Task: estimate the HSE06-D3(BJ)//r2SCAN+rVV10 result for the etch step *SbH2 + *SbH → *Sb + SbH3(g) (SbH3 forming from SbH2 and a neighbouring SbH; once the site has reacted with 3 HCl) on clean (110) facet of GaSb (1.58 nm² surface cell) (remark: not checked against measurements; the initial surface may have a lower form; the path doesn't form the gaseous product).
Answer: reaction barrier 1.64 eV

Q: What does HSE06 on r2SCAN geometries give for an O atom (bonded to 1 Ga and 3 Zn; 2.85 Å from the defect) at interstitial H (charge -1; as a hydroxyl; nearest metals Zn at 2.3 Å, Zn at 2.3 Å, Ga at 2.4 Å, Zn at 2.4 Å and Zn at 2.6 Å) in amorphous Ga-Zn oxide (Ga:Zn = 1:5) (remark: such values missed their lab check; a learned potential made the glass; it may ionize in a larger cell; metals trap two of the electrons, and in HSE06 such forms are almost never as stable as charge +1)?
A: The nuclear quadrupole coupling constant C_Q of ¹⁷O is 2.94 MHz.

Task: estimate the r2SCAN+rVV10 result for iron cluster (n = 6) on a bare ZrN(100) substrate (minimum-energy configuration found, non-reacted with the surface) (remark: this method missed its lab check; its magnetic state differs between methods).
Answer: energy released per atom when isolated adatoms aggregate into the cluster (positive if exothermic) 0.58 eV, E_(N−1) + E_1 − E_N (adsorbed clusters and isolated adatom) 0.76 eV, formation energy per atom with respect to bulk metal 1.18 eV, energy released per atom on forming the adsorbed cluster from free gas-phase atoms (positive if exothermic) 3.70 eV, fragmentation energy, N → 4 + 2 atoms, both fragments adsorbed 1.59 eV and fragmentation energy, N → 3 + 3 atoms, both fragments adsorbed 2.34 eV

Task: estimate the r2SCAN+rVV10 result for the reaction O-H* + O-Ti(OiPr)3* → (O)2Ti(OiPr)2* + iPrOH (later ligand exchange; following O-H* + Ti(OiPr)4 → O-Ti(OiPr)3* + iPrOH; the grafted Ti is bonded to two O and one OH of the surface) on hydroxylated monoclinic HfO2(001) surface bearing 7.6 bridging OH per nm² (1.06 nm² supercell) (remark: not checked against measurements).
Answer: reaction energy to the separated products 1.72 eV, reaction energy to the infinitely separated products, at the most favorable site found 1.11 eV, energy change to the adsorbed products, before desorption 0.24 eV and energy of desorption of the volatile reaction product 1.48 eV